DFT results

| Compound | Symmetry | Case | Theory | Result |
|---|---|---|---|---|
| La₅Zn₂Sn | No. 140 | - | DFT-PBEsol | density of states within about 0.4 eV of the Fermi level 1.269 states/eV per atom; shear modulus (Hill average) 17.16 GPa; Young's modulus (Hill average) 45.66 GPa; elastic constant C11 73.22 GPa; elastic constant C12 29.87 GPa; elastic constant C13 33.05 GPa |
| sigma-Ta2Al | P42/mnm | -2.4% biaxial strain in the (001) plane | EAM (force field) | energy relative to the unstrained cell 17.69 meV/atom; mean in-plane stress, positive in tension -6.650 GPa |